## an O vacancy with added N near the interface of amorphous Hf0.5Zr0.5O2 on amorphous SiO2, 1.2 Å into the amorphous Hf0.5Zr0.5O2 from interface 1
HISS results
remark: one site in one model; a metastable level in HSE06; the defect moves or rebonds away from this site; includes a wider rearrangement of the stack; an unsure charge correction; the same calculation in HSE06 missed its lab check
(+4/+3) charge transition level above the VBM of amorphous Hf0.5Zr0.5O2: 2.90 eV